Computed values

Compound  Symmetry  Functional  Result
KGdSe4  P4/nbm, #125  r2SCAN+rVV10  band center ε_4p − E_VBM of occupied Se states -3.11 eV
SrCa3GeSi3  Pmm2, #25  r²SCAN  abs. cross section per particle volume (small sphere in water, 400–700 nm) 9.8 μm²/μm³; abs. cross section per particle volume (small sphere in water, 700–1350 nm) 6.8 μm²/μm³